{"formula": "monoclinic TmS2", "sg": "No. 14", "xc": "r²SCAN", "density [g/cm³]": 6.66, "energy above competing phases [meV/atom]": 49}
{"formula": "hexagonal NaBa2NCl2", "sg": "No. 194", "xc": "r2SCAN+rVV10", "density [g/cm³]": 4.09, "energy above competing phases [meV/atom]": 31, "cohesive energy [eV/atom]": 3.96}